DFT results

ordered Ge0.5Si0.5O2 [Cmmm] / RPBE+U / hole mass (harmonic mean over directions): 1.367 m_e
ordered Cd0.25Zn0.75S [P3m1] / PBE / volume: 21.5 Å³/atom